HISS gives a two-dimensional crystal of YPSe$_4$ in P$\bar{1}$ (2 layers) (remark: doubtful) a hole effective mass (harmonic mean over directions) of 1.389 m_0. HSE06 gives Bi incorporated on the Ag sublattice in delafossite AgInO$_2$ in R$\bar{3}$m (1 in 7) (remark: doubtful: differences from other cells or methods may come from unequal k-meshes, smearings or other settings) a maximum local spin moment of 0.645 μB. DD-r²SCANH gives Al incorporated on the Ge sublattice (site 2 of 2) in SnGe$_2$SiSe$_8$ in P2 (1 in 8) a total spin magnetic moment of the cell of 1 μB and a maximum local spin moment of 0.055 μB. PBEsol gives a (11$\bar{2}$0) slab of NaTbS$_2$ in R$\bar{3}$m (4.0 Å film) a VBM depth below vacuum of 4.1 eV. PBEsol gives In7AlAs8 in I-4m2 a lattice parameter a of 8.541 Å and a c lattice constant of 12.08 Å. In the lab, CuInSnSe4 (tetragonal) shows a density of 5.58 g/cm³ (calculated from X-ray cell). HSE06 predicts that CuInSnSe$_4$ in Imma has a lattice parameter a of 7.822 Å, a b-axis length of 7.852 Å, a c lattice constant of 11.05 Å, a crystal density of 6.000 g/cc, a mean nearest-neighbour distance of 2.534 Å and an average distance between Cu and its 4 nearest neighbours of 2.474 Å. PBEsol gives a (100) slab of Sc$_4$SbTe$_3$ in I4/mmm (14.5 Å film) a work function φ of 3.5 eV. LDA predicts that a (11$\bar{2}$0) slab of Ag$_3$Al in R$\bar{3}$m (4.3 Å film) has a work function φ of 4.7 eV.